DFT results

| compound | symmetry | case | theory | remark | largest shift of a host atom [Å] |
|---|---|---|---|---|---|
| LaGaSe2 | Pm | neutral point defect V_Se (next to 2 Ga), 24-atom cell | GGA-PBEsol | - | 0.348 |
| Ca2IrO4 | Cmmm | neutral point defect V_O (4-fold site), 28-atom cell | r²SCAN | - | 0.107 |
| Rb2CaCdF6 | Fm-3m | neutral point defect He_i, 40-atom cell | r²SCAN | - | 0.283 |
| Zr6AuSn2 | P31m | neutral Sn interstitial, 27-atom cell | r²SCAN | - | 2.649 |
| Ag4Al3 | P1 | neutral point defect B_i, 28-atom cell | r²SCAN | - | 0.289 |
| CaAu2 | Imma | neutral point defect Au_i, 24-atom cell | GGA-PBEsol | - | 0.716 |
| TiMoNi4Si9 | Cm | neutral Ni interstitial, 45-atom cell | r²SCAN | - | 0.130 |
| La2RhNi3Si4 | P-4m2 | neutral point defect O_i, 30-atom cell | r²SCAN | - | 0.558 |
| SbP | P-1 | neutral Sb vacancy, 36-atom cell | r2SCAN+D3(BJ) | - | 1.014 |
| SnGe4O9 | C2 | neutral Cu interstitial, 28-atom cell | r²SCAN | - | 0.204 |
| CaMg2S3 | Immm | neutral point defect Cu_i, 30-atom cell | r²SCAN | - | 0.380 |
| CaMg2PAs | P3m1 | neutral point defect As_i, 30-atom cell | r²SCAN | - | 0.679 |
| KAgCdS2 | P2/c | neutral point defect S_i, 30-atom cell | HSE | - | 1.069 |
| MgTi5 | P-6m2 | neutral point defect V_Ti (site 2 of 3), 24-atom cell | r²SCAN | - | 0.139 |
| RbGeO6I | P312 | neutral point defect Rb_i, 27-atom cell | r²SCAN | - | 0.427 |
| Ga6N4PAs | P3m1 | neutral Ga interstitial, 36-atom cell | r²SCAN | doubtful: the cell, or its vacuum, may be too small for this result | 2.279 |